compound & case & functional & remark & result \\
\hline
an isolated pair of neutral Ar and Ge atoms & lowest electronic state found, relative to the separate atoms & scalar-relativistic LDA & not checked against measurements & energy relative to the separated atoms at R = 0.2 Å 10711.7 eV; energy relative to the separated atoms at R = 0.25 Å 6566.4 eV; energy relative to the separated atoms at R = 0.3 Å 4238.0 eV; energy relative to the separated atoms at R = 0.35 Å 2880.8 eV; energy relative to the separated atoms at R = 0.4 Å 2052.4 eV; energy relative to the separated atoms at R = 0.45 Å 1512.2 eV \\
isolated neutral In–Pb diatomic system & zero of energy at infinitely separated atoms, lowest electronic state obtained & scalar-relativistic CCSD(T) & not checked against measurements & energy relative to the separated atoms at R = 0.9 Å 548.0 eV; energy relative to the separated atoms at R = 1 Å 350.8 eV; energy relative to the separated atoms at R = 1.1 Å 226.5 eV \\
isolated neutral P–Hf diatomic system & zero of energy at infinitely separated atoms, lowest electronic state obtained & scalar-relativistic r²SCAN & not checked against measurements; lacks spin-orbit coupling, which matters here & energy relative to the separated atoms at R = 0.9 Å 190.2 eV; energy relative to the separated atoms at R = 1 Å 119.5 eV; energy relative to the separated atoms at R = 1.1 Å 75.40 eV; energy relative to the separated atoms at R = 1.2 Å 48.10 eV; energy relative to the separated atoms at R = 1.3 Å 30.85 eV; energy relative to the separated atoms at R = 1.4 Å 19.14 eV \\
isolated neutral As–Ir diatomic system & zero of energy at infinitely separated atoms, lowest electronic state obtained & scalar-relativistic PBE0 & not checked against measurements & energy relative to the separated atoms at R = 0.8 Å 516.7 eV; energy relative to the separated atoms at R = 0.9 Å 316.5 eV \\